With r²SCAN+rVV10, we obtain for Ta3S2(010) [Aem2] deposited on SiO2(10-10) [P3_221] a smallest cross-interface atomic separation of 2.10 Å.
With r²SCAN+rVV10, we obtain for Pm-3m FeCo(110) on C2/m As2Te3(001) a smallest cross-interface atomic separation of 2.36 Å and an interfacial dipole of 0.73 eV.